DFT results

antipolar orthorhombic (Pbca) HfO2 with Nb on 12.5% of the cation sites and N on 6.25% of the anion sites, stress-free, one quasi-random Hf28Nb4O60N4 cell by DFT (PBEsol) (remark: not checked against measurements) => energy relative to the polar Pca21 phase -2.9 meV per formula unit
Ga+Ta co-substituted Hf₀.₅Zr₀.₅O₂ with the tetragonal P42/nmc structure (cation-site fractions: 3.12% Ga, 3.12% Ta), no applied stress, one SQS realization with cell contents Hf₁₅Zr₁₅GaTaO₆₄ by DFT-LDA (remark: the same calculation in r2SCAN+rVV10 missed its lab check) => energy relative to the polar Pca21 phase 24.1 meV per formula unit
vacancy-compensated Cr-doped ZrO₂ in the antipolar Pbca structure, 6.25% Cr on cation sites, 1.56% V_O on O sites, no applied stress, one SQS realization with cell contents Zr₃₀Cr₂O₆₃ by r2SCAN meta-GGA (remark: not checked against measurements) => energy relative to the polar Pca21 phase -1.6 meV per formula unit
P42/nmc-phase Hf₀.₅Zr₀.₅O₂ with 6.25% Y and 3.12% Ge cation substitution, compensated by vacancies on 1.56% of the O sites, no applied stress, one SQS realization with cell contents Zr₁₅Hf₁₄Y₂GeO₆₃ by r2SCAN+rVV10 (remark: this method missed its lab check) => energy relative to the polar Pca21 phase -8.4 meV per formula unit
Hf₀.₅Zr₀.₅O₂:Sc,F (P21/c monoclinic) with 6.25% cation-site Sc and 3.12% anion-site F, no applied stress, one SQS realization with cell contents Hf₁₅Zr₁₅Sc₂O₆₂F₂ by HSE06 on r2SCAN+rVV10 geometries (remark: not checked against measurements) => energy relative to the polar Pca21 phase -64.4 meV per formula unit
indium and niobium co-doped HfO₂, antipolar orthorhombic phase (Pbca), at 3.12% and 3.12% of cation sites, respectively, no applied stress, one SQS realization with cell contents Hf₃₀InNbO₆₄ by r2SCAN meta-GGA (remark: not checked against measurements) => energy relative to the polar Pca21 phase -15.6 meV per formula unit
P21/c ZrO₂ with 18.8% of the cations replaced by Ti, no applied stress, one SQS realization with cell contents Zr₂₆Ti₆O₆₄ by r2SCAN+rVV10 (remark: not checked against measurements) => energy relative to the polar Pca21 phase -45.5 meV per formula unit
tetragonal (P42/nmc) ZrO2 with Ce on 12.5% of the cation sites, stress-free, one quasi-random Zr28Ce4O64 cell by DFT-LDA (remark: the same calculation in r2SCAN+rVV10 missed its lab check) => energy relative to the polar Pca21 phase -16.1 meV per formula unit
tetragonal (P42/nmc) HfO2 with Si on 3.12% of the cation sites and uncompensated vacancies on 3.12% of the O sites, stress-free, one quasi-random Hf31SiO62 cell by DFT-LDA (remark: the same calculation in r2SCAN+rVV10 missed its lab check) => energy relative to the polar Pca21 phase 28.0 meV per formula unit
t-phase Hf₀.₅Zr₀.₅O₂ (P42/nmc) with 18.8% Lu (cation-site basis) and 4.69% compensating O vacancies (O-site basis), no applied stress, one SQS realization with cell contents Hf₁₃Zr₁₃Lu₆O₆₁ by HSE06 on r2SCAN+rVV10 geometries (remark: the same calculation in r2SCAN+rVV10 missed its lab check; the polar phase is strongly distorted; nearer to cubic than to tetragonal) => energy relative to the polar Pca21 phase -42.5 meV per formula unit
tetragonal (P42/nmc) HfO2 with V on 12.5% of the cation sites and N on 6.25% of the anion sites, stress-free, one quasi-random Hf28V4O60N4 cell by HSE06 on r2SCAN+rVV10 geometries (remark: the same calculation in r2SCAN+rVV10 missed its lab check; the tetragonal cell is distorted, and is tetragonal only on average) => energy relative to the polar Pca21 phase 10.9 meV per formula unit
P21/c monoclinic phase of HfO₂ with Ca dopants at 9.38% of cation sites and charge-neutralizing O vacancies at 4.69% of sites, no applied stress, one SQS realization with cell contents Hf₂₉Ca₃O₆₁ by r2SCAN+rVV10 (remark: not checked against measurements; the polar phase is strongly distorted; a more distorted form of the stress-free polar phase is lower) => energy relative to the polar Pca21 phase -4.0 meV per formula unit
(Y, Sc)-codoped Pbcn HfO₂ with 6.25% Y and 6.25% Sc on the cation sublattice and 3.12% compensating vacancies on the O sublattice, no applied stress, one SQS realization with cell contents Hf₂₈Y₂Sc₂O₆₂ by r2SCAN meta-GGA (remark: not checked against measurements) => energy relative to the polar Pca21 phase 61.2 meV per formula unit
non-polar orthorhombic (Pbcn) HfO2 with Zr on 50% of the cation sites, with the dopants filling adjacent cation planes in turn, normal to the polar phase's a axis, supercell of Hf₁₆Zr₁₆O₆₄, σ_ij = 0 for all components by DFT (PBEsol) (remark: not checked against measurements) => energy relative to the polar Pca21 phase 85.9 meV per formula unit
monoclinic P21/c phase of Hf₀.₅Zr₀.₅O₂ with 3.12 cat.% Ge and an uncompensated O-vacancy site fraction of 1.56%, no applied stress, one SQS realization with cell contents Zr₁₆Hf₁₅GeO₆₃ by r2SCAN+rVV10 (remark: not checked against measurements) => energy relative to the polar Pca21 phase -26.3 meV per formula unit
antipolar orthorhombic (Pbca) ZrO2 with Y on 12.5% of the cation sites, Ti on 6.25% of the cation sites and compensating vacancies on 3.12% of the O sites, stress-free, one quasi-random Zr26Y4Ti2O62 cell by DFT (PBEsol) (remark: not checked against measurements; the polar phase is strongly distorted) => energy relative to the polar Pca21 phase -1.0 meV per formula unit
P21/c monoclinic phase of ZrO₂ with Lu dopants at 12.5% of cation sites and charge-neutralizing O vacancies at 3.12% of sites, no applied stress, one SQS realization with cell contents Zr₂₈Lu₄O₆₂ by r2SCAN meta-GGA (remark: not checked against measurements) => energy relative to the polar Pca21 phase -35.8 meV per formula unit
vacancy-compensated Yb-doped ZrO₂ in the antipolar Pbca structure, 6.25% Yb on cation sites, 1.56% V_O on O sites, no applied stress, one SQS realization with cell contents Zr₃₀Yb₂O₆₃ by r2SCAN+rVV10 (remark: not checked against measurements) => energy relative to the polar Pca21 phase -9.6 meV per formula unit
antipolar Pbca Hf₀.₅Zr₀.₅O₂ with a cation-site Y fraction of 6.25% and O-site vacancy fractions of 1.56% compensating plus 1.56% uncompensated, no applied stress, one SQS realization with cell contents Hf₁₅Zr₁₅Y₂O₆₂ by DFT-LDA (remark: not checked against measurements) => energy relative to the polar Pca21 phase -10.5 meV per formula unit
monoclinic (P21/c) Hf0.5Zr0.5O2 with Ga on 3.12% of the cation sites, Sc on 3.12% of the cation sites and compensating vacancies on 1.56% of the O sites, stress-free, one quasi-random Hf15Zr15GaScO63 cell by HSE06 on r2SCAN+rVV10 geometries (remark: not checked against measurements) => energy relative to the polar Pca21 phase -63.5 meV per formula unit
antipolar orthorhombic (Pbca) HfO₂ with Si on 6.25% of cation sites and uncompensated O vacancies on 3.12% of O sites, no applied stress, one SQS realization with cell contents Hf₃₀Si₂O₆₂ by DFT (PBEsol) (remark: not checked against measurements) => energy relative to the polar Pca21 phase 3.4 meV per formula unit
antipolar orthorhombic (Pbca) HfO2 with Mg on 3.12% of the cation sites and compensating vacancies on 1.56% of the O sites, stress-free, one quasi-random Hf31MgO63 cell by r2SCAN+rVV10 (remark: not checked against measurements) => energy relative to the polar Pca21 phase -16.3 meV per formula unit
P21/c monoclinic phase of Hf₀.₅Zr₀.₅O₂ with In dopants at 12.5% of cation sites and charge-neutralizing O vacancies at 3.12% of sites, no applied stress, one SQS realization with cell contents Hf₁₄Zr₁₄In₄O₆₂ by r2SCAN meta-GGA (remark: not checked against measurements) => energy relative to the polar Pca21 phase -47.3 meV per formula unit
tetragonal (P42/nmc) ZrO2 with La on 12.5% of the cation sites and compensating vacancies on 3.12% of the O sites, with the dopants clustered on neighbouring sites, stress-free, Zr28La4O62 cell by r2SCAN meta-GGA (remark: the same calculation in r2SCAN+rVV10 missed its lab check; the polar phase is strongly distorted; the tetragonal cell is distorted, and is tetragonal only on average) => energy relative to the polar Pca21 phase -30.4 meV per formula unit